{"formula": "bare (-111) surface of monoclinic HfO2", "case": "surface Hf atom (bonded to 6 O, and to N of the adsorbate; 1.1 Å below the adsorbate-free surface's top heavy atom) beside intact adsorbed NF3, coverage 0.76 × 10¹⁴ cm⁻²", "xc": "HSE06 ΔSCF on r²SCAN+rVV10 geometries", "remark": "its lab check passed, but had no case like this; at best metastable, as a reacted form is lower; less sure for a transition metal in a compound", "Hf 4f7/2 binding energy shift relative to the substrate peak [eV]": 0.30}